DFT results

When Ba2CuZnCr2F14 (C2/c) is calculated with HSE06, the magnitude of the largest Cr magnetic moment within atomic spheres is 2.41 Bohr magnetons and the magnitude of the largest Cu magnetic moment within atomic spheres is 0.83 Bohr magnetons.
We ran r²SCAN+U on SrCoF6 (R-3) and found that its calculated band gap Eg is 2.1 eV.
We ran r²SCAN on BaSr6Ca (C2/m) and found that its Ba 5p orbital occupancy per atom is 6.0 and its EF-referenced center of mass of the occupied Ba 5p partial DOS is -14.69 eV.
We ran r²SCAN+rVV10 on C14H18O12S2Zn (P-1) and found that its nearest-neighbour bond length d(H–O) is 0.97 Å, its nearest-neighbour bond length d(H–C) is 1.08 Å, its nearest-neighbour bond length d(C–O) is 1.23 Å, its dNN(C–C) is 1.38 Å, its nearest-neighbour bond length d(O–S) is 1.52 Å and its nearest-neighbour bond length d(Zn–O) is 2.05 Å.
We ran r²SCAN on Y3NiIn3Sn2 (P-62m) and found that its D(EF) is 0.46 per eV per atom.
When CaCu3Cr2Sb2O12 (Pn-3) is calculated with r²SCAN+U, the volume is 10 Å3/atom.
When AuBi2Sb2 (C2/m) is calculated with r²SCAN+rVV10, the imaginary part of the dielectric constant due to interband transitions at 3 eV is 3.9 and the imaginary part of the dielectric constant due to interband transitions at 5 eV is 2.4.
We ran r²SCAN on RuGe2 (C2/m) and found that its elastic stiffness C44 is 114 GPa, its elastic stiffness C55 is 110 GPa, its elastic stiffness C66 is 95.0 GPa, its elastic stiffness C15 is 9.0 GPa, its elastic stiffness C25 is 8.4 GPa and its elastic stiffness C35 is -1.3 GPa.
When Y2Ni4GeSb3 (P-4m2) is calculated with r²SCAN, the absorption cross section per unit volume of a small sphere in water from 400 to 700 nm is 17 μm²/μm³ and the absorption cross section per unit volume of a small sphere in water from 700 to 1350 nm is 7.4 μm²/μm³.
We ran r²SCAN on MgCu2-type SrPt2 and found that its elastic shear modulus is 54.2 GPa, its Young's modulus is 143 GPa, its Poisson ratio is 0.32, its crystallographic density Dx is 13.3 g/cc, its hydrostatic bulk modulus is 131 GPa and its A^U is 0.14. Experimentally, SrPt2 (Fd-3m) has a density of 13.65 g/cm³ (Cu2Mg type (C15)).
When Bi3Te4 (R-3m) is calculated with r²SCAN+rVV10, the enthalpy of formation is -0.2 eV atom⁻¹.
When VHTeSe (R3m) is calculated with r²SCAN+rVV10, the volume is 17 Å3/atom.
We ran r²SCAN+rVV10 on BiAuO3 (Pnma) and found that its elastic stiffness C11 is 85.9 GPa, its elastic stiffness C12 is 54.8 GPa, its elastic stiffness C13 is 24.3 GPa, its elastic stiffness C22 is 169 GPa, its elastic stiffness C23 is 41.5 GPa and its elastic stiffness C33 is 142 GPa.
We ran r²SCAN on TiMn2 (P63/mmc) and found that its net magnetic moment μ is 0.0 μB/atom.
We ran r²SCAN+U on Sr10Cu5WMo4O30 (C2/m) and found that its convex hull distance ΔE_hull is 31 meV/atom and its crystallographic density Dx is 6.02 g/cc.
When Cu12ZnAl3 (P4/mmm) is calculated with r²SCAN, the Re εr at 633 nm wavelength is -12 and the Im(ε) at 633 nm is 2.4.